DFT results

When an isolated pair of neutral Co and Y atoms (lowest electronic state found, relative to the separate atoms) is calculated with scalar-relativistic MP2 (remark: not checked against measurements; less sure, as one determinant describes the pair poorly; far from CCSD(T), as second order isn't enough), the interaction energy at a separation of 1.3 Å is 13.98 eV, the interaction energy at a separation of 1.4 Å is 4.260 eV, the interaction energy at a separation of 1.5 Å is -1.561 eV and the interaction energy at a separation of 1.6 Å is -4.333 eV.
When the aqueous conversion of [Cu(H3SiO4)(OH)(H2O)3] (square pyramidal, doublet, ligand bound by 1 O, protonated at O ×3) to [Cu(H3SiO4)(OH)(H2O)2] (square planar, doublet, ligand bound by 1 O, protonated at O ×3) (balanced by liquid water; ligand, in any protonation state: silicate) is calculated with PBE0-D3(BJ)/SMD//B3LYP-D4 with no outer waters (remark: not checked against measurements), the standard Gibbs free energy change at 25 °C is 1.2 kJ mol⁻¹.
We ran r2SCAN molecular dynamics on the recoil ejection of Br from the surface of clean Si(100)-p(2×2) buckled-dimer surface after addition of 6.8 Br atoms per nm² (4.868 eV primary knock-on atom Br in the topmost position, 1 Br–Si bond to the slab, directed along the normal toward vacuum, 1.18 nm² cell, 0 K, one simulation) and found that its displacement of Br along the outward surface normal after 16.15 fs is 0.53 Å, its displacement of Br along the outward surface normal after 34.85 fs is 1.06 Å, its displacement of Br along the outward surface normal after 53.53 fs is 1.50 Å, its displacement of Br along the outward surface normal after 81.35 fs is 2.00 Å and its displacement of Br along the outward surface normal after 121.1 fs is 2.53 Å.
When HBr on Si₀.₅Ge₀.₅(100) where every dimer has OH on its Si atom and H on its Ge atom, these alternating sides along the row (adsorbed without dissociation, 0.82/nm²) is calculated with rev-vdW-DF2//r2SCAN+rVV10 (remark: not checked against measurements; one random arrangement of the alloy), the electronic adsorption energy ΔE_ads, exothermic negative is -0.45 eV.